First-principles data

[r²SCAN] Al₂B₄As₃PSb₂ (Cm, #8), uniaxial strain ε = -3% along [010]: calculated band gap = 0.33 eV
[GGA-PBEsol] Hf₄NbFe₅ (P4/mmm, #123), alternating spin-up and spin-down (100) planes: net moment = 0.00 μB per atom